Crystal, Space group, System, Functional, Result
CuAu-type InCuS2, -, "Ta-for-In substitution (TaIn), 1 in 8", DFT-PBEsol, energy of substitution 0.9 eV
tetragonal Mo4W3, I4/mmm, "neutral W vacancy defect (VW) (next to 8 Mo), 35-atom cell", DFT-r2SCAN, mean outward displacement of first-shell atoms from the defect site -0.016 Å; largest atomic shift in the host crystal 0.025 Å